First-principles data

Si, Pt–H defect pair (Pt_Si–H_i), spin magnetic moments of 0 and 1 μB in charge states +1 and 0, respectively / HSE (remark: such values missed their lab check) / Franck–Condon energy EFC in final charge state +1, from the ground-state geometry of initial charge state 0 0.14 eV / Huang–Rhys factor for lattice relaxation after the charge-state change 0 → +1, evaluated in charge state +1 9.1 / effective vibrational quantum ħΩ at charge +1 along the generalized coordinate Q between charge states +1 and 0 15 meV / Franck–Condon energy EFC in final charge state 0, from the ground-state geometry of initial charge state +1 0.18 eV / Huang–Rhys factor for lattice relaxation after the charge-state change +1 → 0, evaluated in charge state 0 15 / effective vibrational quantum ħΩ at charge 0 along the generalized coordinate Q between charge states +1 and 0 12 meV
ferroelectric orthorhombic HfO2, substitutional Ta on the Hf site, spin magnetic moments of 1 and 2 μB in charge states 0 and -1, respectively / DD-r2SCAN (remark: such values missed their lab check) / Franck–Condon energy EFC in final charge state 0, from the ground-state geometry of initial charge state -1 0.94 eV / Huang–Rhys factor for lattice relaxation after the charge-state change -1 → 0, evaluated in charge state 0 16 / effective vibrational quantum ħΩ at charge 0 along the generalized coordinate Q between charge states 0 and -1 50 meV / Franck–Condon energy EFC in final charge state -1, from the ground-state geometry of initial charge state 0 0.87 eV / Huang–Rhys factor for lattice relaxation after the charge-state change 0 → -1, evaluated in charge state -1 16 / effective vibrational quantum ħΩ at charge -1 along the generalized coordinate Q between charge states 0 and -1 48 meV
beta-Ga2O3 (space group C2/m), vacancy of O next to interstitial H, on the O site with 4 Ga neighbours at a mean 2.01 Å, net spin 0 μB at charge +3 and 1 μB at charge +2, in a metastable form at charge +2 / r²SCAN (remark: one charge is never the lowest (negative U); the pair isn't bound at some charges; from an extrapolated curve; such values missed their lab check) / Franck–Condon energy EFC in final charge state +2, from the ground-state geometry of initial charge state +3 0.72 eV / Huang–Rhys factor for lattice relaxation after the charge-state change +3 → +2, evaluated in charge state +2 18
ZnGaInO4 (space group No. 10), substitutional S on the O site, ordered-cation cell, O site, neighbours 2 Ga + 2 Zn, d_avg = 2.03 Å, M = 0 μB (q = +2), M = 1 μB (q = +1), metastable at q = +2 / HISS (remark: one charge is never the lowest (negative U); a lower electronic state was found; from an extrapolated curve; such values missed their lab check) / Franck–Condon energy EFC in final charge state +1, from the ground-state geometry of initial charge state +2 3.57 eV
beta-Si3N4, substitutional Ge on the Si site, spin magnetic moments of 0 and 1 μB in charge states 0 and -1, respectively / DD-r2SCAN (remark: one charge is never the lowest (negative U); from an extrapolated curve; such values missed their lab check) / Franck–Condon energy EFC in final charge state -1, from the ground-state geometry of initial charge state 0 1.51 eV / Huang–Rhys factor for lattice relaxation after the charge-state change 0 → -1, evaluated in charge state -1 32
wurtzite GaN (space group P63mc), Fe on Ga's site, net spin 5 μB at charge 0 and 4 μB at charge -1 / r²SCAN (remark: one charge would lose its carrier to a band; this level is far from its measurements; such values missed their lab check) / Franck–Condon energy EFC in final charge state 0, from the ground-state geometry of initial charge state -1 0.46 eV / Huang–Rhys factor for lattice relaxation after the charge-state change -1 → 0, evaluated in charge state 0 6.6 / effective vibrational quantum ħΩ at charge 0 along the generalized coordinate Q between charge states 0 and -1 63 meV / Franck–Condon energy EFC in final charge state -1, from the ground-state geometry of initial charge state 0 0.43 eV / Huang–Rhys factor for lattice relaxation after the charge-state change 0 → -1, evaluated in charge state -1 6.4 / effective vibrational quantum ħΩ at charge -1 along the generalized coordinate Q between charge states 0 and -1 60 meV
bixbyite In2O3 (space group No. 206), substitutional Cr on the In site, In site type: 6 × O at mean 2.18 Å, spin polarization 2 μB at q = +1 and 3 μB at q = 0, metastable minimum used for q = +1 / HISS (remark: such values missed their lab check) / Franck–Condon energy EFC in final charge state +1, from the ground-state geometry of initial charge state 0 1.00 eV / Huang–Rhys factor for lattice relaxation after the charge-state change 0 → +1, evaluated in charge state +1 17 / effective vibrational quantum ħΩ at charge +1 along the generalized coordinate Q between charge states +1 and 0 54 meV / Franck–Condon energy EFC in final charge state 0, from the ground-state geometry of initial charge state +1 1.06 eV / Huang–Rhys factor for lattice relaxation after the charge-state change +1 → 0, evaluated in charge state 0 19 / effective vibrational quantum ħΩ at charge 0 along the generalized coordinate Q between charge states +1 and 0 51 meV
zinc blende SiGe (space group No. 216), substitutional Hg on the Si site, alloy with ordered site occupancy, spin-only moment 1 μ_B at charge state -1, 0 μ_B at charge state -2 / HSE (remark: such values missed their lab check) / Franck–Condon energy EFC in final charge state -1, from the ground-state geometry of initial charge state -2 0.10 eV / Huang–Rhys factor for lattice relaxation after the charge-state change -2 → -1, evaluated in charge state -1 6.6 / effective vibrational quantum ħΩ at charge -1 along the generalized coordinate Q between charge states -1 and -2 15 meV / Franck–Condon energy EFC in final charge state -2, from the ground-state geometry of initial charge state -1 0.14 eV / Huang–Rhys factor for lattice relaxation after the charge-state change -1 → -2, evaluated in charge state -2 8.1 / effective vibrational quantum ħΩ at charge -2 along the generalized coordinate Q between charge states -1 and -2 17 meV